DFT results

According to ωB97M-V with measured sublimation enthalpies, the reaction Ru(MeCp)2(g) + 32/3 H2(g) → Ru(s) + 19/6 C2H4(g) + 17/3 CH4(g) (remark: this method missed its lab check) has a Δ$_{r}$H(298 K) of -4.85 eV.

According to ωB97M-V with measured sublimation enthalpies, the reaction IrCp(CO)2(g) + 23/2 N2O(g) → Ir(s) + 5 CO2(g) + 2 CO(g) + H2(g) + 23/2 N2(g) + 3/2 H2O(g) (remark: this method missed its lab check) has a Δ$_{r}$H(298 K) of -34.91 eV.

According to ωB97M(2) with measured sublimation enthalpies, the reaction Mo(N(CH3)2)4(g) + 8 N2O(g) → Mo(s) + 8 CO(g) + 12 H2(g) + 10 N2(g) (remark: the same calculation in ωB97M-V missed its lab check) has a Δ$_{r}$H(298 K) of -16.76 eV.

According to ωB97M-V with measured sublimation enthalpies, the reaction Rh(EtCp)(chd)(g) + 13 (CH3)2NNH2(g) → Rh(s) + 13 CH3NCH2(g) + 13 HCN(g) + 43/2 H2(g) (chd: 1,3-cyclohexadiene) (remark: this method missed its lab check) has a Δ$_{r}$H(298 K) of 17.79 eV.